Q: What does HSE06 on a learned potential's paths give for Mg hopping between interstitial positions in orthorhombic MgGeN2 in Pna2_1, No. 33 (ion charge: 2, path: the easiest)?
A: The barrier height for migration is 0.71 eV.

Task: estimate the CCSD(T) embedded in RPA+ result for He hopping between interstitial positions in θ-Al2O3 (neutral) (remark: this method missed its lab check).
Answer: E_m along [0 1 0] 0.88 eV

Q: What does HSE06 give for Na hopping between interstitial positions in zinc-blende BAs (+1 charge state) (remark: this method missed its lab check)?
A: The migration energy for three-dimensional diffusion is 1.99 eV.

Q: What does r2SCAN give for He migration by the interstitial mechanism in GaP (zinc-blende, charge 0)?
A: The migration energy for three-dimensional diffusion is 0.78 eV.

Task: estimate the RPA+ on r2SCAN's orbitals result for B hopping between interstitial positions in zinc-blende GaAs (+1 charge state).
Answer: migration energy for three-dimensional diffusion 0.65 eV

Q: What does HSE06 give for Zr hopping between interstitial positions in monoclinic HfO2 in P2_1/c, No. 14 (+2 charge state)?
A: The E_m along [1 0 1] is 2.39 eV.

Task: estimate the HSE06 on a learned potential's paths result for Pb hopping between interstitial positions in ordered PbZr0.25Ti0.75O3 in I4mm, No. 107 (ion charge: 2, path: the easiest).
Answer: barrier height for migration 0.09 eV

Q: What does RPA+ on HSE06's orbitals give for Ag hopping between interstitial positions in zircon-type HfSiO4 (+1 charge state) (remark: this method missed its lab check)?
A: The E_m along [0 0 1] is 0.03 eV.

Q: What does HSE06 on a learned potential's paths give for Mg hopping between interstitial positions in ordered Mg0.125Zn0.875O in P3m1, No. 156 (ion charge: 2, path: the easiest)?
A: The barrier height for migration is 1.10 eV.

Task: estimate the HSE06 result for Hf hopping between interstitial positions in orthorhombic YF3 in Pnma, No. 62 (+4 charge state) (remark: The lowest form's or the saddle's largest moves, in the smaller cell and then in HSE06, add up to over 0.8 Å, so HSE06's value is less sure).
Answer: E_m along [0 1 0] 1.58 eV

Task: estimate the HSE06 result for Hf hopping between interstitial positions in zinc-blende BN in F-43m, No. 216 (+2 charge state).
Answer: migration barrier in all three dimensions 3.95 eV

Task: estimate the RPA+ on r2SCAN's orbitals result for Pd hopping between interstitial positions in bulk 2H-MoS2 (neutral) (remark: this method missed its lab check).
Answer: E_m in the (0 0 1) plane 0.57 eV

Task: estimate the RPA+ on r2SCAN's orbitals result for F hopping between interstitial positions in diamond-cubic Si (-1 charge state) (remark: not checked against measurements).
Answer: migration energy for three-dimensional diffusion 0.64 eV

Task: estimate the r2SCAN result for He hopping between interstitial positions in 4H-SiC in P6_3mc, No. 186 (neutral).
Answer: E_m in the (0 0 1) plane 2.15 eV and upper limit of the migration energy for three-dimensional diffusion 2.29 eV

Task: estimate the HSE06 result for Fe hopping between interstitial positions in wurtzite ZnO in P6_3mc, No. 186 (+3 charge state, unpaired electrons: 5) (remark: In r2SCAN a form with the displaced host atom further from the guest, or the host further rearranged, lies up to 0.3 eV below the lowest compact form).
Answer: E_m in the (0 0 1) plane 1.20 eV

Task: estimate the r2SCAN result for Ta migration by the interstitial mechanism in Sc2O3 in Ia-3 (bixbyite, charge +5) (remark: r2SCAN's barrier changed by -0.33 eV from the smaller supercell to the larger, so it may not be converged in the cell's size).
Answer: migration barrier in all three dimensions 3.22 eV

Q: What does r2SCAN give for Br hopping between interstitial positions in zinc-blende ZnS (-1 charge state) (remark: this method missed its lab check)?
A: The migration energy for three-dimensional diffusion is 0.39 eV.

Q: What does CCSD(T) embedded in RPA+ give for vanadium hopping between interstitial positions in zinc-blende InP (+3 charge state, unpaired electrons: 2) (remark: The program warned of excitonic_instability at the lowest form or on the highest hop, so an electronic state may not be the lowest)?
A: The migration energy for three-dimensional diffusion is 1.33 eV.

Task: estimate the CCSD(T) embedded in RPA+ result for Cl hopping between interstitial positions in zinc-blende ZnTe (+1 charge state) (remark: The final single points moved r2SCAN's barrier by -0.15 eV, so it depends on the k-points, or on which electronic state a run finds; this method missed its lab check).
Answer: migration energy for three-dimensional diffusion 0.55 eV

Task: estimate the r2SCAN result for Cu hopping between interstitial positions in rhombohedral LaAlO3 (+2 charge state, unpaired electrons: 1) (remark: this method missed its lab check).
Answer: migration energy for three-dimensional diffusion 2.04 eV

Task: estimate the r2SCAN result for Co hopping between interstitial positions in bixbyite In2O3 in Ia-3, No. 206 (+3 charge state) (remark: At the highest saddle the closed shell isn't the lowest electronic state; If the spin changes on the way, to 2 unpaired electrons, the barrier in r2SCAN in the smaller cell could be as low as 1.27 eV; If the spin changes on the way, to 4 unpaired electrons, the barrier in r2SCAN could be as low as 1.04 eV; If the spin changes on the way, to 4 unpaired electrons, the barrier in HSE06 could be as low as 0.83 eV).
Answer: migration barrier in all three dimensions 1.95 eV

Q: What does HSE06 on a learned potential's paths give for V(Ba) migration in BaTe2 (barium telluride) in I4/mcm, No. 140 (ion charge: 2, path: the easiest)?
A: The barrier height for migration is 0.86 eV.

Task: estimate the r2SCAN result for Cu migration by the vacancy mechanism in CdTe in F-43m (zinc-blende, on Cd's site, paired with a vacancy of Cd, charge -2, unpaired electrons: 1).
Answer: migration barrier in all three dimensions 0.98 eV and maximum E_saddle among steps that move the dopant 0.92 eV

Q: What does RPA+ on HSE06's orbitals give for migration of the B(Ga)–V(Ga) pair in wurtzite GaN (-3 charge state) (remark: this method missed its lab check)?
A: The migration energy for three-dimensional diffusion is 2.19 eV.

Q: What does r2SCAN give for Br hopping between interstitial positions in α-quartz GeO2 in P3_121, No. 152 (-1 charge state)?
A: The E_m along [0 0 1] is 0.21 eV and the upper limit of the migration energy for three-dimensional diffusion is 0.75 eV.

Task: estimate the RPA+ on HSE06's orbitals result for Ru migration by the interstitial mechanism in SiGe (ordered zinc-blende, charge 0, unpaired electrons: 2) (remark: The search reached its limit of time before it had tried every likely hop, so a lower path is likelier than usual).
Answer: migration energy for three-dimensional diffusion 1.04 eV

Task: estimate the HSE06 result for vanadium hopping between interstitial positions in tetragonal SnO in P4/nmm, No. 129 (+2 charge state, unpaired electrons: 3).
Answer: E_m in the (0 0 1) plane 1.30 eV

Task: estimate the RPA+ on r2SCAN's orbitals result for C hopping between interstitial positions in tetragonal SrTiO3 (+4 charge state) (remark: this method missed its lab check).
Answer: migration energy for three-dimensional diffusion 2.15 eV

Task: estimate the r2SCAN+rVV10 on a learned potential's paths result for Mg hopping between interstitial positions in ordered Mg0.5Cd0.5Te in R3m, No. 160 (ion charge: 2, path: the easiest).
Answer: barrier height for migration 0.74 eV

Q: What does HSE06 give for Mo migration by the interstitial mechanism in InGaAs2 (ordered zinc-blende, charge +2, unpaired electrons: 2) (remark: The search reached its limit of time before it had tried every likely hop, so a lower path is likelier than usual; If the spin changes on the way, to 4 unpaired electrons, the barrier in r2SCAN could be as low as 0.62 eV; If the spin changes on the way, to 4 unpaired electrons, the barrier in HSE06 could be as low as 0.62 eV)?
A: The E_m in the (0 0 1) plane is 0.89 eV.

Task: estimate the HSE06 result for Sn hopping between interstitial positions in diamond-cubic Ge (+2 charge state).
Answer: migration energy for three-dimensional diffusion 1.30 eV

Task: estimate the r2SCAN result for Fe hopping between interstitial positions in α-quartz SiO2 (+2 charge state, unpaired electrons: 4) (remark: this method missed its lab check).
Answer: E_m along [0 0 1] 0.09 eV